Task: estimate the r2SCAN+rVV10//rev-vdW-DF2 result for the dissociation of adsorbed Al(CH3CH(CH2)CH3)2(Cp) into adsorbed Al(CH3CH(CH2)CH3)2 and adsorbed Cp on Al/Sc-terminated Al3Sc(111) (remark: the same calculation in rev-vdW-DF2 missed its lab check).
Answer: activation barrier from the adsorbed reactant 0.06 eV and energy of the transition state relative to the gas-phase reactant -1.53 eV

Task: estimate the rev-vdW-DF2 result for Mo(CO)(NO)* → Mo(NO)* + CO* on Mo(110) (remark: this method missed its lab check).
Answer: activation barrier from the adsorbed reactant 1.24 eV

Task: estimate the optB88-vdW//rev-vdW-DF2 result for the reaction Al(N(CH3)2)2(Cp)* → Al(N(CH3)2)2* + (Cp)* on Al-terminated RuAl(100) (remark: the same calculation in rev-vdW-DF2 missed its lab check).
Answer: activation barrier from the adsorbed reactant 0.45 eV and energy of the transition state relative to the gas-phase reactant -2.77 eV

Task: estimate the r2SCAN+rVV10//rev-vdW-DF2 result for the reaction Si(CH3)2(OC(CF3)(CHC(CF3)(O)))* → hfac* + Si(CH3)2* on Ru(0001) (hfac: hexafluoroacetylacetonate) (remark: the same calculation in rev-vdW-DF2 missed its lab check).
Answer: activation barrier from the adsorbed reactant 0.44 eV

Q: What does rev-vdW-DF2 give for CH2N* → CH2* + N* on Al/Rh-terminated RhAl(110) (remark: this method missed its lab check)?
A: The activation barrier from the adsorbed reactant is 2.19 eV.

Task: estimate the optB88-vdW//rev-vdW-DF2 result for the surface reaction SiF2I_ads → SiF2_ads + I_ads on NiSi(010) terminated by both Ni and Si atoms (axis convention b < a < c) (remark: the same calculation in rev-vdW-DF2 missed its lab check).
Answer: activation barrier from the adsorbed reactant 0.22 eV

Q: What does r2SCAN+rVV10//rev-vdW-DF2 give for H loss from CH3NCH2* to give CH3NCH* and H* on the Si-terminated (210) facet of HfSi (axis convention b < c < a) (remark: the same calculation in rev-vdW-DF2 missed its lab check)?
A: The activation barrier from the adsorbed reactant is 0.59 eV and the energy of the transition state relative to the gas-phase reactant is -1.20 eV.

Q: What does r2SCAN+rVV10//rev-vdW-DF2 give for the reaction SiClOCH3* → SiOCH3* + Cl* on Si-terminated TaSi2(10-12) (remark: the same calculation in rev-vdW-DF2 missed its lab check)?
A: The activation barrier from the adsorbed reactant is 0.45 eV.

Q: What does RPBE//rev-vdW-DF2 give for Al(CH3)3* → Al(CH3)2* + CH3* on Al-terminated θ-CuAl2(001) with 8.2 preadsorbed Cl atoms per nm² (1.46 nm² cell) (remark: the surface itself rearranges; the layer rearranges into a higher form than its reference, and a lower one may exist; the reactant is unbound in this method, so this means little)?
A: The activation barrier from the adsorbed reactant is 0.88 eV.

Task: estimate the rev-vdW-DF2 result for SiH2Cl_ad → SiHCl_ad + H_ad on RhSi(011) (MnP-type, Si-terminated, axes b < a < c) (remark: this method missed its lab check).
Answer: activation barrier from the adsorbed reactant 0.40 eV

Q: What does r2SCAN+rVV10//rev-vdW-DF2 give for the H-transfer step from adsorbed CCHCHCHCHC to the Ir(111) surface, CCHCHCHCHC* → CCHCHCHCC* + H* (remark: the same calculation in rev-vdW-DF2 missed its lab check)?
A: The activation barrier from the adsorbed reactant is 1.74 eV.

Q: What does optB88-vdW//rev-vdW-DF2 give for Mo(NH)Cl2_ads → MoCl2_ads + NH_ads on Mo2N(001) (β phase, Mo/N surface termination) (remark: the same calculation in rev-vdW-DF2 missed its lab check)?
A: The activation barrier from the adsorbed reactant is 0.95 eV.

Q: What does rev-vdW-DF2 give for surface decomposition of MoOCl4* to MoOCl3* + Cl* on the Si termination of tetragonal-phase MoSi2(112) (remark: this method missed its lab check; the surface itself rearranges; the barrier may be too low, as DFT didn't follow the whole path; it probably has a faster way to split)?
A: The activation barrier from the adsorbed reactant is 0.19 eV and the energy of the transition state relative to the gas-phase reactant is -2.72 eV.

Q: What does optB88-vdW//rev-vdW-DF2 give for the surface reaction cyclo[C(CH2CH3)(SiI3)CHCHCHCH](ads) → EtCp(ads) + SiI3(ads) on Ni-terminated δ-Ni2Si(100) (b < a < c setting) (remark: the same calculation in rev-vdW-DF2 missed its lab check; the path may rise further; only an estimate, as no saddle converged; further bonds break past the saddle)?
A: The activation barrier from the adsorbed reactant is 0.26 eV and the energy of the transition state relative to the gas-phase reactant is -1.79 eV.

Task: estimate the r2SCAN+rVV10//rev-vdW-DF2 result for Al(CH3)3Cl* → Al(CH3)2Cl* + CH3* on Rh(211) (remark: the same calculation in rev-vdW-DF2 missed its lab check; a pose with a barely broken bond is lower; the slab's lower magnetic state isn't used).
Answer: activation barrier from the adsorbed reactant 0.12 eV

Task: estimate the optB88-vdW//rev-vdW-DF2 result for the reaction SiHOCH3* → SiOCH3* + H* on Si-terminated NbSi2(10-12) (remark: the same calculation in rev-vdW-DF2 missed its lab check; the surface itself rearranges).
Answer: activation barrier from the adsorbed reactant 0.19 eV

Task: estimate the optB88-vdW//rev-vdW-DF2 result for HCHO* dissociation into HCO* and H* on the Si-terminated C49-TiSi2(021) surface (a < c < b) (remark: the same calculation in rev-vdW-DF2 missed its lab check; the surface itself rearranges).
Answer: activation barrier from the adsorbed reactant 1.18 eV

Task: estimate the optB88-vdW//rev-vdW-DF2 result for the reaction Al(CH3)2BrCl* → Al(CH3)BrCl* + CH3* on Al-terminated γ-TiAl(110) (remark: the same calculation in rev-vdW-DF2 missed its lab check; a lower path, on which other bonds change too, may exist).
Answer: activation barrier from the adsorbed reactant 1.10 eV

Q: What does rev-vdW-DF2 give for the reaction CoH(PF3)2* → Co(PF3)2* + H* on Si-terminated CoSi2(111) (remark: this method missed its lab check)?
A: The activation barrier from the adsorbed reactant is 0.09 eV.

Task: estimate the RPBE//rev-vdW-DF2 result for the H-transfer step from adsorbed BHCl2 to the Ni(111) surface, BHCl2* → BCl2* + H*.
Answer: activation barrier from the adsorbed reactant 0.20 eV and energy of the transition state relative to the gas-phase reactant -0.24 eV

Task: estimate the RPBE//rev-vdW-DF2 result for the reaction CNH* → NH* + C* on Si-terminated Mo5Si3(110).
Answer: activation barrier from the adsorbed reactant 1.58 eV

Q: What does optB88-vdW//rev-vdW-DF2 give for the reaction Co(cyclo[CCHCHCHCH])(Cp)* → Co(Cp)* + cyclo[CCHCHCHCH]* on Co(0001) (remark: the same calculation in rev-vdW-DF2 missed its lab check; the saddle has no imaginary mode on a rigid slab)?
A: The activation barrier from the adsorbed reactant is 0.76 eV.

Q: What does RPBE//rev-vdW-DF2 give for the reaction CH3CH2I* → CH2CH2I* + H* on W(110) (remark: further bonds break past the saddle)?
A: The activation barrier from the adsorbed reactant is 0.27 eV and the energy of the transition state relative to the gas-phase reactant is -0.24 eV.

Task: estimate the optB88-vdW//rev-vdW-DF2 result for the reaction CCCC* → CCC* + C* on Al/Ni-terminated NiAl(110) (remark: the same calculation in rev-vdW-DF2 missed its lab check).
Answer: activation barrier from the adsorbed reactant 1.59 eV

Task: estimate the rev-vdW-DF2 result for the reaction Ti(N(CH3)2)Cl2* → TiCl2* + N(CH3)2* on N/Ti-terminated TiN(100) (remark: this method missed its lab check).
Answer: activation barrier from the adsorbed reactant 1.64 eV

Task: estimate the RPBE//rev-vdW-DF2 result for the reaction SiCl2I2* → SiCl2I* + I* on Si-terminated TiSi(210) (axes b < c < a) (remark: an adsorbate has partly split; the barrier may be too low, as DFT didn't follow the whole path; it probably has a faster way to split; the top lies below the separated reactants or products).
Answer: activation barrier from the adsorbed reactant -0.02 eV

Q: What does RPBE//rev-vdW-DF2 give for the reaction Ir(C2H4)2(Cp)* → Ir(cyclo[CCHCHCHCH])(C2H4)2* + H* on Si-terminated IrSi(011) (axes b < a < c) (remark: an adsorbed state has a lower form, perhaps behind a barrier; the reactant is unbound in this method, so this means little)?
A: The activation barrier from the adsorbed reactant is 0.90 eV.

Task: estimate the optB88-vdW//rev-vdW-DF2 result for the reaction SiHI3* → SiI3* + H* on Si-terminated Mo3Si(110) (remark: the same calculation in rev-vdW-DF2 missed its lab check; it probably has a faster way to split; only an estimate, as no saddle converged).
Answer: activation barrier from the adsorbed reactant 0.88 eV and energy of the transition state relative to the gas-phase reactant -1.43 eV

Task: estimate the r2SCAN+rVV10//rev-vdW-DF2 result for the reaction Ru(CH3C(O)CC(CH3)O)(acac)(CO)2* → Ru(acac)(CO)2* + CH3C(O)CC(CH3)O* on Ru/Si-terminated CsCl-type RuSi(110) (acac: acetylacetonate) (remark: the same calculation in rev-vdW-DF2 missed its lab check).
Answer: activation barrier from the adsorbed reactant 0.05 eV

Q: What does rev-vdW-DF2 give for the reaction CHNH* → HCN* + H* on Si-terminated ZrSi2(021) (axes c < a < b) (remark: this method missed its lab check)?
A: The activation barrier from the adsorbed reactant is 1.16 eV.